Calculated properties

F_O in low-density a-InGaZnO4 (5.24 g/cm³), parent site O, CN = 3: Ga (1.82 Å), In (2.15 Å), In (2.19 Å) by HSE06 (remark: a learned potential made the glass; not checked against measurements; one site in one model) => reaction energy for filling the oxygen vacancy with ½F2 (charge state 0 → +1, Fermi level at the CBM, negative if favorable) -4.72 eV, reaction energy for filling the oxygen vacancy with ½F2 (charge state +2 → +1, Fermi level at the CBM, negative if favorable) -5.63 eV